Computed values

Task: estimate the HSE06 on r²SCAN geometries result for a Ga atom (bonded to 4 O; 3.64 Å from the defect) at interstitial H (charge -1; as H on metal; nearest metals Zn at 1.7 Å, In at 1.9 Å, Ga at 3.1 Å, Ga at 3.4 Å and Zn at 3.4 Å) in amorphous InGaZnO4 of low density (5.53 g/cm³) (remark: such values missed their lab check; a learned potential made the glass; usually not the lowest form at this charge).
Answer: quadrupole coupling C_Q of ⁷¹Ga 15.5 MHz

Q: What does HSE06 on r²SCAN geometries give for a Ga atom (bonded to 4 O; 2.71 Å from the defect) at interstitial H (charge +1; as a hydroxyl; nearest metals Ga at 2.4 Å, Ga at 2.5 Å, Ga at 2.6 Å, Ga at 2.7 Å and Ga at 3.2 Å) in Ga<sub>2</sub>O<sub>3</sub> in the amorphous phase (remark: such values missed their lab check; a learned potential made the glass; the sign means little, as η is near 1)?
A: The quadrupole coupling C_Q of ⁷¹Ga is -11.4 MHz.

Q: What does LAK on r²SCAN geometries give for a Ga atom (bonded to 6 O; 3.94 Å from the defect) at an O vacancy holding one H (charge +1; as H on metal; the missing O was bonded to 3 In and 1 Ga; nearest metals Ga at 1.9 Å, In at 2.2 Å, In at 2.5 Å, In at 2.8 Å and In at 3.2 Å) in amorphous indium gallium oxide with an atomic In:Ga ratio of 1:1 (remark: such values missed their lab check; a learned potential made the glass)?
A: The quadrupole coupling C_Q of ⁷¹Ga is -15.2 MHz.

Task: estimate the LAK on r²SCAN geometries result for a Ga atom (bonded to 4 O; 3.90 Å from the defect) at interstitial H (charge -1; as H on metal; nearest metals In at 1.8 Å, In at 1.9 Å, Ga at 2.7 Å, Ga at 3.2 Å and In at 3.4 Å) in amorphous oxide with a metal composition of In:Ga:Zn = 2:2:1 (remark: such values missed their lab check; a learned potential made the glass; usually not the lowest form at this charge).
Answer: quadrupole coupling C_Q of ⁷¹Ga -19.0 MHz

Task: estimate the LAK on r²SCAN geometries result for a Ga atom (bonded to 4 O at 1.80 to 1.96 Å) in amorphous oxide with a metal composition of In:Ga:Zn = 2:1:1 (defect-free, melt-quenched sample 2) (remark: such values missed their lab check; a learned potential made the glass).
Answer: quadrupole coupling C_Q of ⁷¹Ga 21.4 MHz

Task: estimate the HSE06 on r²SCAN geometries result for a Ga atom (bonded to 4 O; 3.55 Å from the defect) (the lower in coupling of 2 such) at an O vacancy holding two H (charge +2; as one H on metal and a hydroxyl; the missing O was bonded to 3 Ga; nearest metals Ga at 1.6 Å, Ga at 2.0 Å, Ga at 2.3 Å, Zn at 3.1 Å and Ga at 3.2 Å) in amorphous Ga-Zn oxide (Ga:Zn = 2:1) (remark: such values missed their lab check; a learned potential made the glass).
Answer: quadrupole coupling C_Q of ⁷¹Ga -21.5 MHz

Q: What does DFT-r2SCAN give for a Ga atom (neighbours O at 1.82, 1.86 and 1.93 Å; H at 1.55 Å; nearest metal Ga at 3.20 Å; 1.55 Å from the defect) at an O vacancy holding one H (charge -1; as H on metal; the missing O was bonded to 2 Ga and 1 Zn; nearest metals Zn at 1.2 Å, Ga at 1.8 Å, Ga at 2.2 Å, Zn at 3.1 Å and Zn at 3.6 Å) in amorphous oxide with a metal composition of In:Ga:Zn = 1:3:2 (remark: such values missed their lab check; a learned potential made the glass; metals trap two of the electrons, and in HSE06 such forms are almost never as stable as charge +1; includes a lasting rearrangement of the glass; the sign means little, as η is near 1)?
A: The quadrupole coupling C_Q of ⁷¹Ga is -28.8 MHz and the field-gradient asymmetry η is 0.89.

Task: estimate the HSE06 on r²SCAN geometries result for a Ga atom (neighbours O at 1.83, 1.83 and 1.84 Å; H at 1.63 Å; nearest metal Ga at 2.79 Å; 1.63 Å from the defect) at an O vacancy holding one H (charge +1; as H on metal; the missing O was bonded to 2 Ga and 2 Zn; nearest metals Ga at 1.8 Å, Zn at 2.0 Å, Ga at 2.5 Å, Zn at 2.7 Å and Zn at 2.9 Å) in amorphous gallium zinc oxide with an atomic Ga:Zn ratio of 1:1 (remark: such values missed their lab check; a learned potential made the glass).
Answer: quadrupole coupling C_Q of ⁷¹Ga -17.1 MHz and field-gradient asymmetry η 0.42

Task: estimate the LAK on r²SCAN geometries result for a Ga atom (bonded to 4 O; 3.25 Å from the defect) (the lower in coupling of 2 such) at interstitial H (charge -1; as a hydroxyl; nearest metals Zn at 2.2 Å, In at 2.5 Å, In at 2.7 Å, Ga at 3.3 Å and Ga at 3.3 Å) in amorphous oxide with a metal composition of In:Ga:Zn = 3:1:2 (remark: such values missed their lab check; a learned potential made the glass; the structure isn't a minimum in HSE06; it may ionize in a larger cell; metals trap two of the electrons, and in HSE06 such forms are almost never as stable as charge +1; includes a lasting rearrangement of the glass).
Answer: quadrupole coupling C_Q of ⁷¹Ga -16.0 MHz

Task: estimate the LAK on r²SCAN geometries result for a Ga atom (bonded to 4 O; 3.74 Å from the defect) at an O vacancy (charge 0; the missing O was bonded to 3 Ga; nearest metals Ga at 1.5 Å, Ga at 1.6 Å, Ga at 2.2 Å, Ga at 3.4 Å and Ga at 3.7 Å) in amorphous gallium zinc oxide with an atomic Ga:Zn ratio of 5:1 (remark: such values missed their lab check; a learned potential made the glass; the sign means little, as η is near 1).
Answer: quadrupole coupling C_Q of ⁷¹Ga -23.1 MHz

Q: What does HSE06 on r²SCAN geometries give for a Ga atom (bonded to 4 O; to 5 O without the defect; 2.40 Å from the defect) at an O vacancy holding one H (charge -1; as H on metal; the missing O was bonded to 2 Ga and 1 Zn; nearest metals Ga at 1.8 Å, Zn at 2.0 Å, Ga at 2.4 Å, Zn at 2.5 Å and Zn at 3.1 Å) in amorphous In-Ga-Zn oxide (In:Ga:Zn = 1:3:6) (remark: such values missed their lab check; a learned potential made the glass; it may ionize in a larger cell; metals trap two of the electrons, and in HSE06 such forms are almost never as stable as charge +1)?
A: The quadrupole coupling C_Q of ⁷¹Ga is 25.7 MHz.

Q: What does DFT-r2SCAN give for a Ga atom (bonded to 4 O; 3.37 Å from the defect) at an O vacancy holding one H (charge -1; as H on metal; the missing O was bonded to 2 In and 2 Zn; nearest metals Zn at 2.0 Å, In at 2.3 Å, In at 2.4 Å, Ga at 2.5 Å and Zn at 2.6 Å) in amorphous In-Ga-Zn oxide (In:Ga:Zn = 3:1:1) (remark: such values missed their lab check; a learned potential made the glass; it may ionize in a larger cell; metals trap two of the electrons, and in HSE06 such forms are almost never as stable as charge +1; the sign means little, as η is near 1)?
A: The quadrupole coupling C_Q of ⁷¹Ga is 18.2 MHz and the field-gradient asymmetry η is 0.91.